amorphous InGaZnO₄ cooled from the melt at 270 K/ps, In atom (bonded to 5 O; 3.92 Å from the defect) at an O vacancy (charge 0; the missing O was bonded to 1 In and 2 Ga; nearest metals Ga at 1.7 Å, In at 2.0 Å, Ga at 2.1 Å, Ga at 3.0 Å and Zn at 3.3 Å); HSE06 on r2SCAN geometries (remark: such values missed their lab check, which had only other elements; a learned potential made the glass; the sign means little, as η is near 1); ¹¹⁵In quadrupolar coupling constant C_Q -108 MHz